Computed values

[r2SCAN ΔSCF on r2SCAN+rVV10 geometries] F-terminated Si(111) (one F per top-layer Si atom), surface Si atom (bonded to F and 3 Si, and to N of the adsorbate; 1.3 Å below the adsorbate-free surface's top heavy atom) beside intact adsorbed pyridine, coverage 0.87 per nm² (remark: an idealized termination): core-level Si 2p3/2 binding energy (from the vacuum level of the adsorbate-free surface, calibrated to one measured line) = 107.33 eV, core-level Si 2p3/2 binding-energy shift (relative to the substrate's own line) = 1.34 eV, initial-state part of the Si 2p3/2 shift (relative to the substrate's own line) = 1.01 eV, final-state (screening) part of the Si 2p3/2 shift (relative to the substrate's own line) = 0.33 eV
[RPBE ΔSCF on r2SCAN+rVV10 geometries] clean C54-TiSi2(001), surface Si atom (bonded to Si and 3 Ti, and to N of the adsorbate; 0.1 Å above the adsorbate-free surface's top heavy atom) beside intact adsorbed SiH2(NHtBu)2, coverage 0.64 per nm² (remark: its lab check passed, but had no case like this; the thin slab distorts; the surface is metastable, as it has a lower form; at best metastable, as a reacted form is lower): core-level Si 2p3/2 binding energy (from the Fermi level, calibrated to one measured line) = 99.63 eV, core-level Si 2p3/2 binding-energy shift (relative to the substrate's own line) = 0.56 eV
[r2SCAN ΔSCF on r2SCAN+rVV10 geometries] clean β-Si3N4(0001) surface, surface Si atom (bonded to 3 N, and to F of the adsorbate; 1.7 Å below the adsorbate-free surface's top heavy atom) beside reacted CF4 (split into CF2 (on N) and 2 × F (on Si)), coverage 0.67 per nm² (remark: its lab check passed, but had no case like this; the surface is metastable, as it has a lower form; other products may be lower): core-level Si 2p3/2 binding energy (from the vacuum level of the adsorbate-free surface, calibrated to one measured line) = 107.34 eV, core-level Si 2p3/2 binding-energy shift (relative to the substrate's own line) = 0.54 eV, initial-state part of the Si 2p3/2 shift (relative to the substrate's own line) = 0.26 eV, final-state (screening) part of the Si 2p3/2 shift (relative to the substrate's own line) = 0.28 eV
[HSE06 ΔSCF on r2SCAN+rVV10 geometries] hydroxylated (-111) face of monoclinic-phase ZrO2 bearing 4.5 bridging OH groups per square nanometer, Si atom (bonded to O and 3 C) of intact adsorbed SiMe3(OEt), coverage 0.75 per nm² (remark: its lab check passed, but had no case like this; a bond of the surface opens): core-level Si 2p3/2 binding energy (from the vacuum level of the adsorbate-free surface, calibrated to one measured line) = 106.51 eV